Computed values

At the WC level, Hf3ZrS8 in P2/m (remark: doubtful: it includes the strain energy of another functional's geometry) shows a ΔHf of -1.7 eV per atom. According to PET-OMAD-S+D3(BJ) (machine-learned potential), CsLiS in P6₃/mmc (remark: without LO-TO splitting) has a top zone-centre optical mode of 397 cm-1. According to r2SCAN+rVV10, ZrSnS₄ in P-3m1 has a ΔHf of -1.2 eV per atom. According to PBE, HgZn5S6 in P3m1 has an electron effective mass m* of 0.16 m0. According to EAM (force field), NiCu₇ in Fm-3m (+2% biaxial strain parallel to (001), zero out-of-plane strain) has an E(ε) − E(0) of 8.551 meV/atom and a direction-averaged in-plane stress σip (positive for tension) of 5.649 GPa. At the PBEsol level, Ru3O in P-31c (on the lattice of Mo3O) shows a density of electronic states g(E) within roughly 0.4 eV on either side of the Fermi level of 1.023 states/eV per atom. According to r²SCAN, Ba₂SrTi₃O₉ in Amm2 has a ΔHf of -3.5 eV per atom. According to r²SCAN, InGaS3 in R3c (-3% biaxial strain in the (0001) plane) has a volume per atom of 19 Å3/atom.